Computed values

Q: What does WC give for Y2Co5P2 in P4/mmm?
A: The spin polarisation near the Fermi level is -35.46 % and the largest spin moment on one atom is 0.484 μB.

Task: estimate the r2SCAN result for intermetallic Ta₇Cu₆ in R3̄m (+1.5% equibiaxial strain in (0001), other strain components zero).
Answer: mean distance to the nearest neighbour 2.596 Å, shortest distance from Cu to its first shell of neighbours 2.474 Å and longest distance from Cu to its first shell of neighbours 3.046 Å

Q: What does HSE06+D3(BJ) give for C10H10Br4N2Zn in P21/c?
A: The volume is 13.5 Å³ per atom.

Q: What does r2SCAN+rVV10 give for CoAg3 in Pm-3m (remark: doubtful)?
A: The net magnetic moment is 0.50 μB per atom.

Q: What does TM give for TiTaNiGa5 in P4/mmm?
A: The density of states within about 0.2 eV of the Fermi level is 0.630 states/eV per atom, the spin polarisation near the Fermi level is -0.59 % and the largest spin moment on one atom is 0.512 μB.

Task: estimate the HSE06 result for intermetallic Ca₂PdAu₃In₂ in P3m1 (pressurized to 1 GPa).
Answer: volume 21.8 Å³ per atom

Q: What does r2SCAN give for molybdenum tungsten iridium germanide (MoWIr₆Ge₈) in R3 (pressurized to 16 GPa)?
A: The volume is 14.1 Å³ per atom.

Q: What does r2SCAN+rVV10 give for GaBNP in C2/m?
A: The bulk modulus is 80 GPa.